Relaxed structures from a DFT study of the ligand transfer F* + Al(CH3)3 → CH3* + AlF(CH3)2, which hands CH3 to the added Al atom (originally bonded to 5 F; already with 1 CH3 in place of as many F) on α-AlF3(01-12) with one added AlF3 unit

They can include metastable forms and reference structures, such as a clean host or a free molecule. Learned potentials proposed many of the starting structures, and made any amorphous part.

A slab (Al50C4F146H12), relaxed in r2SCAN+rVV10 with the first 56 atoms held:
212
Lattice="13.872 0 0 0.5614 13.8607 0 0 0 27.5" pbc="T T F"
F 6.68 0.451 6
F 13.616 0.451 6.001
F 3.353 3.916 6
F 10.285 3.914 6.001
F 6.958 7.379 6.001
F 13.898 7.383 6
F 3.633 10.847 6
F 10.57 10.849 6
F 1.965 0.369 7.363
F 8.901 0.369 7.363
F 3.991 1.794 7.396
F 10.927 1.794 7.397
F 5.574 3.834 7.363
F 12.509 3.834 7.362
F 0.663 5.26 7.395
F 7.6 5.259 7.396
F 2.246 7.3 7.363
F 9.181 7.299 7.362
F 4.272 8.725 7.396
F 11.207 8.725 7.395
F 5.854 10.765 7.363
F 12.791 10.765 7.363
F 0.944 12.19 7.396
F 7.88 12.19 7.396
Al 0.153 0.141 7.579
Al 7.089 0.141 7.579
Al 3.762 3.606 7.579
Al 10.697 3.606 7.58
Al 0.434 7.072 7.579
Al 7.37 7.071 7.579
Al 4.042 10.536 7.579
Al 10.978 10.537 7.579
Al 3.605 0.18 7.966
Al 10.541 0.18 7.967
Al 0.277 3.646 7.966
Al 7.214 3.645 7.967
Al 3.886 7.111 7.966
Al 10.822 7.111 7.965
Al 0.559 10.576 7.966
Al 7.494 10.576 7.966
F 6.93 1.913 8.076
F 13.866 1.913 8.076
F 2.002 3.298 8.083
F 8.938 3.297 8.086
F 3.603 5.378 8.076
F 10.539 5.378 8.075
F 5.611 6.763 8.085
F 12.546 6.763 8.082
F 7.211 8.843 8.075
F 14.147 8.843 8.077
F 2.283 10.227 8.084
F 9.219 10.228 8.083
F 3.883 12.308 8.076
F 10.819 12.308 8.077
F 5.891 13.693 8.084
F 12.827 13.693 8.084
F 11.033 3.355 9.428
F 0.809 6.846 9.405
F 7.746 6.797 9.421
F 11.357 10.272 9.42
F 8.047 13.732 9.422
F 4.089 3.343 9.452
F 4.393 10.275 9.471
F 1.078 13.788 9.461
F 3.293 0.603 9.606
F 10.246 0.609 9.622
F 13.882 4.014 9.611
F 6.955 4.061 9.626
F 3.559 7.523 9.612
F 10.495 7.54 9.611
F 7.174 11.008 9.608
F 14.143 10.957 9.627
F 5.48 0.585 10.839
F 12.401 0.623 10.934
F 7.651 2.005 10.918
F 4.262 5.455 10.864
F 11.194 5.496 10.897
F 5.725 7.505 10.861
F 12.648 7.594 10.89
F 7.887 8.937 10.875
F 9.346 11.007 10.854
F 4.568 12.376 10.898
F 11.5 12.42 10.887
F 9.071 4.09 10.99
F 0.944 8.936 10.964
F 2.415 10.974 10.99
Al 7.221 0.269 11.138
F 0.68 2.027 11.098
F 2.118 4.057 11.081
Al 0.532 7.216 11.127
Al 7.467 7.196 11.132
Al 11.094 10.684 11.133
Al 0.28 0.256 11.224
Al 3.901 3.719 11.208
Al 10.81 3.746 11.157
Al 3.757 0.25 11.307
Al 0.367 3.78 11.35
Al 4.005 7.178 11.339
Al 10.937 7.232 11.343
Al 4.168 10.646 11.251
Al 7.634 10.671 11.319
Al 10.689 0.291 11.364
Al 7.354 3.733 11.385
F 13.931 5.545 11.426
Al 0.689 10.668 11.386
F 12.503 3.375 11.511
F 3.509 2.005 11.626
F 10.399 2.05 11.636
F 5.634 3.348 11.553
F 7.082 5.498 11.63
F 2.242 6.851 11.593
F 9.184 6.889 11.611
F 3.772 8.928 11.63
F 10.667 8.994 11.613
F 5.913 10.316 11.623
F 12.791 10.339 11.614
F 7.394 12.43 11.623
F 14.286 12.407 11.577
F 2.578 13.774 11.593
F 9.495 13.801 11.619
F 6.891 0.71 12.895
F 3.846 4.18 12.939
F 10.688 4.213 12.943
F 14.088 7.487 12.926
F 7.142 7.664 12.872
F 10.779 11.162 12.88
F 13.863 0.499 12.974
F 4.394 6.862 13.044
F 8.094 10.411 13.041
F 3.959 11.042 13.01
F 4.805 13.796 12.984
F 11.066 0.013 13.088
F 7.681 3.472 13.133
F 0.365 3.941 13.111
F 11.304 6.973 13.068
F 0.99 10.413 13.117
F 2.174 0.692 14.219
F 4.331 2.055 14.308
F 4.536 8.966 14.321
F 9.048 0.646 14.387
F 11.226 2.174 14.408
F 2.326 7.494 14.369
F 9.268 7.607 14.388
F 11.446 9.104 14.401
F 6.093 11.072 14.396
Al 7.313 0.435 14.542
F 2.213 3.437 14.476
F 7.859 5.598 14.455
Al 7.534 7.323 14.516
Al 11.195 10.845 14.525
F 12.923 11.058 14.505
Al 10.915 3.894 14.63
Al 0.599 7.323 14.603
F 1.255 12.522 14.596
F 8.167 12.541 14.571
Al 0.435 0.407 14.727
Al 3.886 0.354 14.703
F 13.9 2.142 14.675
Al 3.966 3.788 14.702
F 5.725 4.064 14.664
Al 4.303 10.708 14.817
Al 7.787 10.766 14.806
Al 10.836 0.422 14.908
Al 0.527 3.807 14.901
Al 4.105 7.28 14.85
Al 11.019 7.369 14.886
Al 7.483 3.859 15.001
F 0.858 5.595 15.027
Al 0.828 10.786 14.975
F 4.077 12.525 15.044
F 5.669 0.083 15.133
F 9.289 3.526 15.117
F 12.61 4.142 15.141
F 3.742 5.507 15.091
F 10.673 5.581 15.102
F 5.928 6.985 15.112
F 12.798 7.032 15.1
F 7.416 9.001 15.097
F 2.56 10.398 15.052
F 9.556 10.489 15.112
F 11.025 12.478 15.147
F 12.592 0.093 15.168
F 7.194 2.04 15.22
F 0.465 8.956 15.166
F 1.058 0.819 16.398
F 3.5 0.847 16.376
F 3.586 3.275 16.411
F 3.815 7.686 16.449
F 10.465 0.867 16.475
F 10.712 7.796 16.472
F 1.021 3.387 16.574
F 7.359 4.283 16.607
H 5.475 9.568 16.603
F 0.525 11.085 16.59
F 7.58 11.05 16.555
C 4.837 10.444 16.761
Al 2.294 2.073 17.049
H 5.288 11.418 16.965
H 4.027 10.206 17.444
H 6.71 7.739 17.659
H 8.365 8.372 17.726
Al 6.713 10.304 18.005
C 7.358 8.473 18.149
C 2.324 2.013 18.963
H 6.343 12.626 19.053
H 7.436 8.156 19.192
H 1.542 1.355 19.348
H 3.278 1.643 19.345
H 2.163 3 19.402
C 6.694 11.65 19.397
H 7.694 11.795 19.816
H 6.049 11.354 20.229

A slab (Al50C4F146H12), relaxed in r2SCAN+rVV10 with the first 56 atoms held:
212
Lattice="13.872 0 0 0.5614 13.8607 0 0 0 27.5" pbc="T T F"
F 6.68 0.451 6
F 13.616 0.451 6.001
F 3.353 3.916 6
F 10.285 3.914 6.001
F 6.958 7.379 6.001
F 13.898 7.383 6
F 3.633 10.847 6
F 10.57 10.849 6
F 1.965 0.369 7.363
F 8.901 0.369 7.363
F 3.991 1.794 7.396
F 10.927 1.794 7.397
F 5.574 3.834 7.363
F 12.509 3.834 7.362
F 0.663 5.26 7.395
F 7.6 5.259 7.396
F 2.246 7.3 7.363
F 9.181 7.299 7.362
F 4.272 8.725 7.396
F 11.207 8.725 7.395
F 5.854 10.765 7.363
F 12.791 10.765 7.363
F 0.944 12.19 7.396
F 7.88 12.19 7.396
Al 0.153 0.141 7.579
Al 7.089 0.141 7.579
Al 3.762 3.606 7.579
Al 10.697 3.606 7.58
Al 0.434 7.072 7.579
Al 7.37 7.071 7.579
Al 4.042 10.536 7.579
Al 10.978 10.537 7.579
Al 3.605 0.18 7.966
Al 10.541 0.18 7.967
Al 0.277 3.646 7.966
Al 7.214 3.645 7.967
Al 3.886 7.111 7.966
Al 10.822 7.111 7.965
Al 0.559 10.576 7.966
Al 7.494 10.576 7.966
F 6.93 1.913 8.076
F 13.866 1.913 8.076
F 2.002 3.298 8.083
F 8.938 3.297 8.086
F 3.603 5.378 8.076
F 10.539 5.378 8.075
F 5.611 6.763 8.085
F 12.546 6.763 8.082
F 7.211 8.843 8.075
F 14.147 8.843 8.077
F 2.283 10.227 8.084
F 9.219 10.228 8.083
F 3.883 12.308 8.076
F 10.819 12.308 8.077
F 5.891 13.693 8.084
F 12.827 13.693 8.084
F 11.04 3.347 9.423
F 0.815 6.844 9.401
F 4.414 10.255 9.418
F 11.352 10.276 9.429
F 8.044 13.725 9.414
F 4.082 3.347 9.458
F 7.715 6.826 9.48
F 1.081 13.786 9.463
F 3.288 0.623 9.602
F 10.249 0.604 9.624
F 13.896 4.015 9.614
F 6.945 4.073 9.614
F 3.587 7.531 9.616
F 10.503 7.539 9.61
F 7.18 10.975 9.622
F 14.113 10.958 9.622
F 5.473 0.592 10.839
F 4.557 12.39 10.829
F 12.406 0.617 10.941
F 7.656 1.997 10.87
F 4.264 5.461 10.884
F 11.215 5.485 10.886
F 12.659 7.594 10.872
F 2.397 10.976 10.884
F 9.337 10.999 10.882
F 11.499 12.416 10.894
F 9.076 4.077 10.98
F 5.731 7.515 10.963
F 0.945 8.941 10.96
F 7.866 8.932 10.974
Al 7.221 0.268 11.128
F 0.689 2.025 11.099
F 2.128 4.056 11.113
Al 0.531 7.218 11.121
Al 4.149 10.657 11.132
Al 11.087 10.677 11.146
Al 0.283 0.257 11.224
Al 3.911 3.722 11.214
Al 10.817 3.742 11.15
Al 3.757 0.257 11.3
Al 7.356 3.721 11.344
Al 4.006 7.192 11.349
Al 7.478 7.187 11.263
Al 10.948 7.224 11.34
Al 10.688 0.285 11.366
Al 0.371 3.78 11.353
F 13.939 5.545 11.433
Al 0.684 10.669 11.376
Al 7.622 10.668 11.362
F 5.639 3.323 11.531
F 12.51 3.365 11.507
F 3.512 2.004 11.646
F 10.404 2.046 11.634
F 7.083 5.457 11.649
F 2.241 6.861 11.575
F 9.218 6.855 11.614
F 3.754 8.965 11.609
F 10.681 8.986 11.618
F 12.799 10.343 11.632
F 5.861 10.36 11.624
F 7.374 12.443 11.603
F 14.301 12.405 11.582
F 2.583 13.769 11.592
F 9.492 13.803 11.621
F 6.889 0.744 12.877
F 10.692 4.201 12.937
F 14.107 7.5 12.919
F 3.822 11.138 12.871
F 10.786 11.162 12.889
F 13.88 0.497 12.978
F 3.904 4.175 12.956
F 11.373 6.965 13.048
F 7.235 7.547 13.018
F 4.79 13.748 12.99
F 11.07 0.013 13.091
F 7.668 3.38 13.091
F 0.362 3.933 13.115
F 4.323 6.923 13.06
F 1.056 10.43 13.117
F 8.019 10.456 13.076
F 2.195 0.646 14.237
F 4.335 2.04 14.307
F 9.341 7.625 14.328
F 9.058 0.653 14.398
F 11.251 2.173 14.393
F 7.835 5.479 14.424
F 2.328 7.513 14.387
F 4.495 9.057 14.414
F 11.48 9.117 14.421
F 5.963 11.069 14.412
F 8.156 12.544 14.414
Al 7.321 0.399 14.513
F 2.222 3.418 14.463
Al 4.235 10.785 14.511
Al 11.179 10.85 14.542
F 12.93 11.069 14.493
Al 10.939 3.888 14.623
Al 0.606 7.325 14.598
F 1.271 12.515 14.597
Al 3.909 0.338 14.72
Al 0.44 0.402 14.732
F 13.921 2.136 14.682
Al 3.964 3.777 14.71
F 5.738 4.028 14.78
Al 7.615 7.3 14.831
Al 10.844 0.423 14.91
Al 0.54 3.807 14.901
Al 7.507 3.796 14.875
Al 4.101 7.276 14.878
Al 11.031 7.382 14.855
Al 7.739 10.791 14.902
F 0.878 5.591 15.014
F 5.843 6.955 15.023
Al 0.821 10.791 14.98
F 5.674 0.076 15.117
F 9.295 3.497 15.093
F 12.628 4.138 15.148
F 3.717 5.488 15.1
F 10.68 5.569 15.069
F 12.822 7.03 15.087
F 0.496 8.976 15.149
F 7.36 9.065 15.066
F 2.629 10.468 15.144
F 9.556 10.505 15.12
F 4.107 12.467 15.118
F 12.604 0.09 15.172
F 7.203 2.019 15.207
F 11.042 12.493 15.162
F 1.064 0.809 16.407
F 3.508 0.83 16.381
F 3.594 3.257 16.416
F 10.488 0.917 16.47
F 3.788 7.686 16.47
F 10.801 7.728 16.477
F 7.455 11.256 16.483
F 1.041 3.382 16.573
F 7.438 4.103 16.638
H 8.892 6.242 16.619
F 0.526 11.091 16.592
C 8.012 6.875 16.78
Al 2.297 2.058 17.057
H 7.054 6.423 17.053
H 8.269 7.704 17.432
H 10.767 5.043 17.595
H 10.159 3.368 17.679
Al 8.216 5.005 18.028
C 10.065 4.376 18.104
C 2.364 2.019 18.97
H 10.415 4.299 19.137
H 5.952 5.36 19.179
H 3.292 1.565 19.324
H 1.54 1.439 19.393
H 2.309 3.023 19.397
C 6.95 5.041 19.491
H 6.849 4.053 19.952
H 7.272 5.722 20.285

A slab (Al50C4F146H12), relaxed in r2SCAN+rVV10 with the first 56 atoms held:
212
Lattice="13.872 0 0 0.5614 13.8607 0 0 0 27.5" pbc="T T F"
F 6.68 0.451 6
F 13.616 0.451 6.001
F 3.353 3.916 6
F 10.285 3.914 6.001
F 6.958 7.379 6.001
F 13.898 7.383 6
F 3.633 10.847 6
F 10.57 10.849 6
F 1.965 0.369 7.363
F 8.901 0.369 7.363
F 3.991 1.794 7.396
F 10.927 1.794 7.397
F 5.574 3.834 7.363
F 12.509 3.834 7.362
F 0.663 5.26 7.395
F 7.6 5.259 7.396
F 2.246 7.3 7.363
F 9.181 7.299 7.362
F 4.272 8.725 7.396
F 11.207 8.725 7.395
F 5.854 10.765 7.363
F 12.791 10.765 7.363
F 0.944 12.19 7.396
F 7.88 12.19 7.396
Al 0.153 0.141 7.579
Al 7.089 0.141 7.579
Al 3.762 3.606 7.579
Al 10.697 3.606 7.58
Al 0.434 7.072 7.579
Al 7.37 7.071 7.579
Al 4.042 10.536 7.579
Al 10.978 10.537 7.579
Al 3.605 0.18 7.966
Al 10.541 0.18 7.967
Al 0.277 3.646 7.966
Al 7.214 3.645 7.967
Al 3.886 7.111 7.966
Al 10.822 7.111 7.965
Al 0.559 10.576 7.966
Al 7.494 10.576 7.966
F 6.93 1.913 8.076
F 13.866 1.913 8.076
F 2.002 3.298 8.083
F 8.938 3.297 8.086
F 3.603 5.378 8.076
F 10.539 5.378 8.075
F 5.611 6.763 8.085
F 12.546 6.763 8.082
F 7.211 8.843 8.075
F 14.147 8.843 8.077
F 2.283 10.227 8.084
F 9.219 10.228 8.083
F 3.883 12.308 8.076
F 10.819 12.308 8.077
F 5.891 13.693 8.084
F 12.827 13.693 8.084
F 11.032 3.353 9.428
F 0.812 6.847 9.407
F 7.744 6.796 9.421
F 4.407 10.26 9.437
F 11.357 10.271 9.425
F 8.034 13.741 9.443
F 4.091 3.352 9.454
F 1.075 13.785 9.459
F 3.295 0.622 9.598
F 10.252 0.601 9.625
F 13.879 4.017 9.61
F 6.954 4.05 9.629
F 3.56 7.527 9.613
F 10.499 7.539 9.612
F 7.174 11.003 9.609
F 14.135 10.951 9.628
F 5.483 0.59 10.875
F 12.401 0.616 10.941
F 7.647 1.999 10.949
F 4.265 5.469 10.877
F 11.194 5.49 10.899
F 5.722 7.514 10.865
F 12.654 7.592 10.89
F 7.876 8.934 10.874
F 2.415 10.976 10.939
F 9.344 10.994 10.874
F 4.563 12.381 10.853
F 11.512 12.412 10.89
F 9.07 4.086 10.988
F 0.952 8.936 10.969
F 0.68 2.026 11.093
F 2.115 4.062 11.072
Al 0.534 7.215 11.13
Al 7.467 7.192 11.132
Al 11.101 10.679 11.14
Al 0.277 0.256 11.222
Al 7.226 0.264 11.185
Al 3.898 3.729 11.209
Al 10.807 3.739 11.161
Al 4.165 10.651 11.176
Al 3.753 0.262 11.289
Al 0.365 3.779 11.349
Al 4.006 7.188 11.346
Al 10.941 7.226 11.343
Al 7.63 10.665 11.324
Al 10.689 0.282 11.374
Al 7.352 3.729 11.391
F 13.934 5.546 11.431
Al 0.695 10.666 11.387
F 12.502 3.371 11.508
F 3.501 2.014 11.623
F 10.399 2.043 11.637
F 5.627 3.357 11.561
F 7.079 5.498 11.622
F 2.247 6.857 11.6
F 9.186 6.889 11.609
F 3.768 8.948 11.617
F 10.677 8.988 11.616
F 5.891 10.326 11.612
F 12.806 10.333 11.631
F 7.386 12.415 11.63
F 14.297 12.401 11.582
F 2.575 13.771 11.574
F 9.505 13.78 11.619
F 3.828 4.205 12.934
F 10.687 4.199 12.949
F 14.098 7.493 12.931
F 7.137 7.65 12.872
F 3.922 11.065 12.943
F 10.788 11.16 12.878
F 13.864 0.496 12.971
F 6.953 0.666 12.955
F 4.762 13.774 12.957
F 11.052 0.009 13.104
F 7.687 3.492 13.132
F 0.363 3.934 13.11
F 4.393 6.939 13.067
F 11.32 6.957 13.062
F 1.07 10.419 13.12
F 8.02 10.365 13.053
F 2.164 0.697 14.202
F 4.317 2.069 14.273
F 11.213 2.162 14.432
F 2.337 7.514 14.38
F 9.275 7.593 14.357
F 4.543 9.042 14.45
F 11.486 9.09 14.378
F 9.051 0.597 14.482
F 2.208 3.44 14.472
F 7.858 5.591 14.486
Al 7.538 7.308 14.515
Al 11.218 10.827 14.518
F 6.038 11.032 14.518
F 12.952 11.052 14.452
F 8.133 12.469 14.496
Al 10.906 3.884 14.64
F 5.712 4.086 14.639
Al 0.608 7.327 14.609
F 1.284 12.519 14.587
Al 0.43 0.407 14.726
Al 3.872 0.376 14.668
Al 7.309 0.376 14.663
F 13.895 2.139 14.677
Al 3.962 3.798 14.694
Al 4.268 10.78 14.654
Al 7.802 10.716 14.836
Al 10.837 0.401 14.942
Al 0.523 3.805 14.901
Al 4.107 7.284 14.898
Al 11.024 7.366 14.876
F 5.601 0.037 15.023
Al 7.465 3.839 15.003
F 0.865 5.597 15.017
Al 0.838 10.795 14.978
F 4.055 12.511 15.002
F 9.279 3.525 15.132
F 12.609 4.138 15.14
F 3.731 5.516 15.096
F 10.68 5.577 15.101
F 5.917 6.986 15.107
F 12.812 7.042 15.108
F 7.421 8.96 15.122
F 9.58 10.443 15.061
F 12.603 0.068 15.157
F 7.147 2.048 15.171
F 0.5 8.974 15.159
F 2.621 10.444 15.157
F 11.052 12.444 15.173
F 3.5 0.84 16.345
F 1.062 0.813 16.392
F 3.593 3.269 16.397
F 10.535 0.843 16.522
F 3.792 7.701 16.481
F 10.709 7.813 16.451
F 7.674 10.972 16.55
F 1.028 3.382 16.572
F 7.315 4.241 16.611
H 5.025 10.484 16.629
F 0.498 11.106 16.577
H 8.252 13.592 16.639
Al 2.301 2.067 17.045
H 6.241 0.635 17.241
H 4.18 11.977 17.214
C 4.942 11.236 17.45
C 7.51 13.699 17.468
Al 6.797 11.87 17.92
H 7.592 0.22 18.267
H 4.53 10.623 18.257
C 2.379 1.976 18.954
H 2.425 0.94 19.296
H 3.262 2.488 19.343
H 1.506 2.431 19.427
C 7.506 11.118 19.573
H 8.596 11.197 19.625
H 7.253 10.062 19.696
H 7.118 11.636 20.457

A slab (Al49C2F145H6), relaxed in r2SCAN+rVV10 with the first 56 atoms held:
202
Lattice="13.872 0 0 0.5614 13.8607 0 0 0 27.5" pbc="T T F"
F 6.68 0.451 6
F 13.616 0.451 6.001
F 3.353 3.916 6
F 10.285 3.914 6.001
F 6.958 7.379 6.001
F 13.898 7.383 6
F 3.633 10.847 6
F 10.57 10.849 6
F 1.965 0.369 7.363
F 8.901 0.369 7.363
F 3.991 1.794 7.396
F 10.927 1.794 7.397
F 5.574 3.834 7.363
F 12.509 3.834 7.362
F 0.663 5.26 7.395
F 7.6 5.259 7.396
F 2.246 7.3 7.363
F 9.181 7.299 7.362
F 4.272 8.725 7.396
F 11.207 8.725 7.395
F 5.854 10.765 7.363
F 12.791 10.765 7.363
F 0.944 12.19 7.396
F 7.88 12.19 7.396
Al 0.153 0.141 7.579
Al 7.089 0.141 7.579
Al 3.762 3.606 7.579
Al 10.697 3.606 7.58
Al 0.434 7.072 7.579
Al 7.37 7.071 7.579
Al 4.042 10.536 7.579
Al 10.978 10.537 7.579
Al 3.605 0.18 7.966
Al 10.541 0.18 7.967
Al 0.277 3.646 7.966
Al 7.214 3.645 7.967
Al 3.886 7.111 7.966
Al 10.822 7.111 7.965
Al 0.559 10.576 7.966
Al 7.494 10.576 7.966
F 6.93 1.913 8.076
F 13.866 1.913 8.076
F 2.002 3.298 8.083
F 8.938 3.297 8.086
F 3.603 5.378 8.076
F 10.539 5.378 8.075
F 5.611 6.763 8.085
F 12.546 6.763 8.082
F 7.211 8.843 8.075
F 14.147 8.843 8.077
F 2.283 10.227 8.084
F 9.219 10.228 8.083
F 3.883 12.308 8.076
F 10.819 12.308 8.077
F 5.891 13.693 8.084
F 12.827 13.693 8.084
F 4.144 3.337 9.422
F 11.074 3.343 9.426
F 0.811 6.8 9.418
F 7.746 6.806 9.425
F 4.424 10.263 9.419
F 11.352 10.27 9.423
F 8.036 13.735 9.42
F 1.077 13.755 9.46
F 3.288 0.618 9.605
F 10.246 0.604 9.62
F 6.899 4.07 9.616
F 13.838 4.052 9.618
F 3.573 7.533 9.616
F 10.506 7.533 9.615
F 7.18 11 9.615
F 14.116 10.996 9.614
F 5.466 0.604 10.847
F 12.402 0.601 10.945
F 0.672 2.009 10.94
F 7.604 2.019 10.887
F 2.133 4.057 10.872
F 9.063 4.068 10.877
F 4.274 5.478 10.886
F 11.207 5.484 10.886
F 5.736 7.527 10.88
F 12.669 7.53 10.876
F 0.947 8.938 10.865
F 7.881 8.949 10.886
F 2.414 10.984 10.869
F 9.342 10.995 10.881
F 4.572 12.407 10.859
F 11.491 12.412 10.887
Al 7.212 0.279 11.134
Al 3.88 3.738 11.136
Al 10.816 3.743 11.144
Al 0.55 7.205 11.134
Al 7.488 7.209 11.141
Al 4.161 10.67 11.132
Al 11.097 10.674 11.141
Al 0.282 0.268 11.224
Al 3.753 0.277 11.315
Al 0.697 10.665 11.346
Al 10.684 0.282 11.363
Al 0.415 3.743 11.356
Al 7.353 3.749 11.35
Al 4.021 7.209 11.35
Al 10.958 7.212 11.352
Al 7.63 10.679 11.352
F 3.508 2.036 11.618
F 10.421 2.048 11.616
F 5.599 3.423 11.612
F 12.53 3.428 11.619
F 7.1 5.511 11.617
F 14.035 5.51 11.598
F 2.269 6.885 11.61
F 9.202 6.889 11.613
F 3.777 8.973 11.616
F 10.704 8.974 11.612
F 12.811 10.341 11.607
F 5.877 10.353 11.612
F 7.378 12.444 11.612
F 14.324 12.414 11.623
F 2.585 13.792 11.61
F 9.483 13.82 11.608
F 6.89 0.742 12.879
F 3.571 4.189 12.879
F 10.497 4.21 12.879
F 7.179 7.676 12.879
F 14.115 7.665 12.871
F 3.858 11.149 12.868
F 10.78 11.133 12.876
F 4.224 0.007 13.024
F 0.037 0.672 12.97
F 11.033 0.006 13.08
F 0.822 3.526 13.067
F 7.739 3.478 13.072
F 4.412 6.929 13.068
F 11.342 6.945 13.073
F 1.095 10.346 13.052
F 8.004 10.413 13.077
F 2.2 0.677 14.292
F 1.246 12.482 14.32
F 9.045 0.63 14.439
F 11.19 2.154 14.425
F 5.721 4.11 14.4
F 12.651 4.133 14.415
F 0.943 5.621 14.431
F 7.868 5.615 14.422
F 2.399 7.572 14.411
F 9.328 7.572 14.423
F 4.549 9.073 14.379
F 11.471 9.077 14.424
F 5.992 11.034 14.446
F 12.938 11.024 14.385
F 8.12 12.547 14.419
Al 7.31 0.424 14.526
F 4.286 2.15 14.505
Al 3.98 3.905 14.529
Al 10.914 3.886 14.528
Al 0.652 7.354 14.523
Al 7.587 7.354 14.528
Al 4.253 10.803 14.515
Al 11.198 10.816 14.524
Al 0.443 0.362 14.719
Al 3.89 0.387 14.787
Al 10.835 0.395 14.922
Al 0.543 3.867 14.902
Al 7.487 3.871 14.908
Al 4.159 7.341 14.905
Al 11.095 7.331 14.918
Al 0.832 10.802 14.879
Al 7.766 10.795 14.922
F 5.661 0.117 15.127
F 12.594 0.072 15.07
F 0.238 2.109 15.053
F 7.168 2.068 15.126
F 2.367 3.564 15.113
F 9.28 3.567 15.105
F 3.857 5.542 15.14
F 10.776 5.533 15.133
F 5.959 7.029 15.096
F 12.894 7.028 15.096
F 0.528 8.995 15.124
F 7.457 8.998 15.138
F 2.644 10.479 15.105
F 9.561 10.493 15.093
F 11.063 12.449 15.143
F 4.126 12.481 15.084
F 0.965 0.083 16.402
F 3.515 0.733 16.474
F 10.521 0.813 16.502
F 0.275 4.279 16.494
F 7.164 4.271 16.49
F 10.801 7.744 16.501
F 3.879 7.777 16.484
F 0.524 11.2 16.465
F 7.476 11.224 16.503
Al 2.223 0.194 17.701
H 2.735 11.505 17.688
H 4.383 12.077 18.01
H 1.578 2.629 18.139
C 3.322 12.263 18.212
C 1.816 1.757 18.756
H 3.178 12.079 19.28
H 0.946 1.584 19.396
H 2.638 2.038 19.419
